DFT results

When the Au3CoCu2Sn6 (100) surface in C2/m (19.4 Å film) is calculated with r²SCAN+rVV10, the specific surface energy is 1.13 J m-2.
When a neutral Sc-on-Ga antisite defect in Ga2Sc5Sn in Fmmm (32-atom cell, from the pure elements) is calculated with r²SCAN+SOC, the formation energy E_f is 3.14 eV.
We ran DFT (r2SCAN) on the cubic double perovskite Ba2MoO6Y (110) surface (5.9 Å film) and found that its work function is 3.14 eV.
When a Br atom occupying a Te lattice site (site 4 of 4) in a sheet of Se2Te2TiZr (1 in 12) is calculated with r²SCAN+D3(BJ), the substitution energy is -1.26 eV.
When the AgInSe2 (11-20) surface in R3m (4.3 Å film) is calculated with DFT (PBEsol), the specific surface energy is 0.21 J m-2.
When the (010) surface of SrHN in Cmcm (12.6 Å film) is calculated with SCAN, the valence band maximum below the vacuum level is 2.29 eV.
We ran GW (G0W0 from HSE06) on BaO6PbZr2 in Fm-3m and found that its computed bandgap is 3.99 eV.
We ran hybrid DFT (HSE06) on the AlGeSc (100) surface in C2/m (12.3 Å film) and found that its D(E) averaged from about 0.2 eV below to about 0.2 eV above EF is 0.433 states/eV per atom.
We ran r²SCAN+SOC on the Al4PtRh3 (110) surface in P4/mmm (10.4 Å film) (remark: doubtful: it includes the strain energy of another functional's geometry) and found that its specific surface energy is 1.83 J m-2.
We ran OFR2 on Nb4Co4Si3Ge in P-43m and found that its cell volume per atom is 14.6 Å³/atom.
We ran HSEsol on the GaNSr (100) surface in P4/nmm (3.8 Å film) and found that its computed direct band gap is 1.339 eV.
We ran DFT (r2SCAN) on the CuF6Ni (11-20) surface in R-3 (9.7 Å film) (remark: doubtful) and found that its largest on-site spin moment is 2.076 μ_B.
When the Al3TiZr2 (10-10) surface in P63/mmc (9.3 Å film) is calculated with r²SCAN+SOC, the D(E) averaged from about 0.2 eV below to about 0.2 eV above EF is 0.965 states/eV per atom.
When Mg2SSe3Te4Zn6 in Fmm2 is calculated with hybrid DFT (HSE06), the average nearest-neighbor distance around S (CN = 4) is 2.412 Å.
When Pd7Te in Fm-3m is calculated with DFT (PBEsol), the bulk modulus B0 is 184 GPa.
When Y2Sc4Ge3O2 in I4/mmm is calculated with DFT (r2SCAN), the D(E) averaged from about 0.4 eV below to about 0.4 eV above EF is 0.491 states/eV per atom.
We ran optB88-vdW on an Ag atom occupying an Ir lattice site in Ge2Ir2Sr in I4/mmm (1 in 10) and found that its D(E) averaged from about 0.4 eV below to about 0.4 eV above EF is 0.387 states/eV per atom.
We ran DD-PBE0 on a Se atom occupying a Br lattice site (5-fold site) in Br5ClHfRb2 in I4mm (1 in 20) and found that its computed maximum gap around the Fermi energy is 3.367 eV, its computed HOMO-LUMO gap is 3.367 eV, its total spin moment ms of the cell is 1 μ_B and its largest on-site spin moment is 0.608 μ_B.
We ran hybrid DFT (HSE06) on the Pd4Zn5Zr (110) surface in P4/mmm (8.7 Å film) and found that its D(E) averaged from about 0.2 eV below to about 0.2 eV above EF is 0.412 states/eV per atom.
When the (10-10) surface of Al3As2Sb in P63mc (10.7 Å film) is calculated with HLE16, the computed direct band gap is 1.520 eV.
We ran DFT (r2SCAN) on CrCu2Na2Te4 in C2/m and found that its total magnetic moment per atom is 0.30 μ_B/atom.
We ran DFT (LDA) on CuPY in P-6m2 and found that its D(E) averaged from about 0.2 eV below to about 0.2 eV above EF is 0.481 states/eV per atom and its mean magnitude of the group velocity on the Fermi surface is 4.504 10⁵ m/s.
When the Mg2Rh (10-10) surface in P-62m (19.4 Å film) is calculated with DFT (r2SCAN), the specific surface energy is 1.23 J m-2.
We ran HSE06+D3(BJ) on BrTeY in Pmmn and found that its computed maximum gap around the Fermi energy is 1.992 eV and its computed HOMO-LUMO gap is 1.992 eV.